1. lithium silver sulfide (LiAgS) (Pmn21, #31): DFT (LDA) calculated energy gap 0.86 eV
2. AuIn (P63/mmc): LAK calculated energy gap 0.00 eV; vs experiment: AuIn (phase not stated): band gap 0 eV (a metal, no gap)